Computed values

* Heusler Pd$_2$ZrSn(110), Pd$_2$ZrSn-terminated, with Pd$_2$ZrSn beneath: r2SCAN WF 4.12 eV
* Ca$_2$Cu$_2$Ga(001) (Immm, no. 71), Ca-terminated, with Cu$_2$Ga beneath: r2SCAN WF 2.13 eV
* CaPtCuSi$_2$(001) (I$\bar{4}$m2, no. 119), terminated by half a layer of Ca, with Si beneath: r2SCAN WF 2.22 eV
* Pd$_6$Te(0001) (R$\bar{3}$m, no. 166), terminated by half a layer of Te, with Pd beneath: r2SCAN WF 4.70 eV
* CaCu$_2$F$_9$(01$\bar{1}$1) (P321, no. 150), terminated by half a layer of F, with F and 3 F beneath: r2SCAN (remark: The work function lies outside the usual range, so it may be wrong; The electron affinity lies outside the usual range, so it may be wrong) WF 9.20 eV
* Gd$_2$Au$_5$Al$_{10}$Si$_2$(001) (I4/mmm, no. 139), terminated by half a layer of Gd, with Au beneath: r2SCAN WF 2.77 eV
* La$_2$Cu$_2$GeSi(10$\bar{1}$2) (P$\bar{6}$m2, no. 187), CuGe-terminated, with 2 La beneath: r2SCAN WF 3.34 eV
* ScC(001) (Pnma, no. 62), Sc-terminated, with 2 C, Sc and Sc beneath: r2SCAN WF 3.46 eV
* Ni$_9$AlB$_8$(111) (Cmcm, no. 63), B-terminated, with 3 B beneath: r2SCAN WF 5.27 eV
* Bi$_2$In$_2$Te$_5$(10$\bar{1}$1) (P$\bar{3}$m1, no. 164), Te-terminated, with Te, Bi, In and Te beneath: r²SCAN+rVV10 WF 5.01 eV
* Y$_5$Tl$_3$(0001) (P6$_3$/mcm, no. 193), terminated by 2 Y, with Y$_3$Tl$_3$ beneath: r2SCAN WF 2.44 eV
* Sr$_2$InIrO$_6$(011) (P2$_1$/c, no. 14), terminated by 2 In, with O beneath: r2SCAN WF 4.71 eV
* MgZr2Ti (P4/mmm), (101) surface, ending in Ti over Zr: r2SCAN WF 3.63 eV
* fluorite-type GdH$_2$(100), terminated by 2 H, with Gd beneath: r2SCAN WF 3.98 eV
* InNb$_2$O$_6$(20$\bar{3}$) (C2/m, no. 12), terminated by 2 O (out of InO$_4$), with O beneath: r2SCAN WF 5.59 eV
* DyCoIn$_5$(001) (P4/mmm, no. 123), DyIn-terminated, with 2 In beneath: r2SCAN WF 3.57 eV
* CaGa$_2$As$_2$(10$\bar{1}$1) (P6$_3$/mmc, no. 194), terminated by half a layer of CaGa$_2$, with Ga beneath: r2SCAN WF 3.99 eV
* A15 Zr3Sn (Pm-3n), (110) surface, ending in half a plane of Sn over Zr: r2SCAN WF 4.11 eV
* Ti$_4$VRh$_3$(101) (I4/mmm, no. 139), terminated by half a layer of V, with Ti beneath: r2SCAN WF 3.64 eV
* Cu$_2$ZnGeTe$_4$(101) (I$\bar{4}$, no. 82), Te-terminated, with Zn beneath: r²SCAN+rVV10 WF 5.08 eV
* Heusler Pd2TiAl (Fm-3m), (110) surface, ending in Pd2TiAl over Pd2TiAl: r2SCAN WF 4.27 eV
* MgHfRhIn(001) (P4mm, no. 99), Mg-terminated, with Rh beneath: r2SCAN WF 3.06 eV
* BaAgSn$_3$(101) (I4mm, no. 107), Sn-terminated, with Ag beneath: r2SCAN WF 4.33 eV
* palladosilicide (Pd$_2$Si), (0001) face, Pd$_3$Si-terminated, with Pd$_3$Si$_2$ beneath: r2SCAN WF 4.66 eV; vs expt.: Pd2Si (P-62m): work function = 5.1 eV